First-principles data

| compound | space group | method | D(E$_{F}$) [per eV per atom] |
|---|---|---|---|
| Zn$_{8}$Rh$_{4}$Sc | I4/mmm | r²SCAN | 0.34 |
| OsRu$_{2}$Ba$_{3}$O$_{9}$ | R$\bar{3}$m | r²SCAN | 0.19 |
| Ba3Au4Bi2 | C2/m | r2SCAN+rVV10 | 0.33 |
| Y3IrSn3 | C2/m | r²SCAN | 0.63 |
| RuCaRa$_{2}$O$_{6}$ | Fm$\bar{3}$m | r²SCAN | 0.54 |
| Ni$_{4}$Ca$_{3}$Si$_{4}$ | Immm | r²SCAN | 0.46 |
| Sc5Ge2Bi2 | Cmce | r²SCAN | 0.67 |
| ZrHfSc$_{3}$ | C2/m | r²SCAN | 1.33 |
| Ga$_{2}$PtLa$_{5}$ | Pbam | r²SCAN | 1.08 |
| Ru$_{6}$Mn$_{5}$Si | Immm | r²SCAN | 0.58 |
| Ga$_{2}$RhY$_{2}$ | C2/m | r²SCAN | 0.46 |
| La6RuPt3 | P21/c | r²SCAN | 0.61 |
| Hf3Mn2Co | Pmmm | r²SCAN | 0.61 |
| GaNi$_{3}$Y$_{4}$ | Pmm2 | r²SCAN | 0.62 |
| Rh$_{2}$Nb$_{2}$Ti$_{3}$ | I4/mmm | r²SCAN | 0.73 |
| LaRhGa4 | Pmma | r²SCAN | 0.26 |
| Ru$_{5}$NbSi$_{4}$ | P4/mmm | r²SCAN | 0.35 |
| In$_{2}$Cd$_{2}$Pd$_{3}$ | R$\bar{3}$m | r²SCAN | 0.29 |
| InRh$_{4}$La$_{2}$Ge$_{3}$ | P$\bar{4}$m2 | r²SCAN | 0.66 |
| Cr$_{3}$NiCu$_{2}$Se$_{8}$ | R$\bar{3}$m | r²SCAN | 0.31 |
| Al$_{2}$CuRh$_{4}$Ni | P4/mmm | r²SCAN | 0.46 |
| SrIrPtAl2 | P4/nmm | r²SCAN | 0.37 |
| Cr$_{9}$Cu$_{3}$Se$_{16}$ | R3m | r²SCAN | 0.27 |
| C15 Laves phase Ir$_{2}$Ce | - | r²SCAN | 1.36 |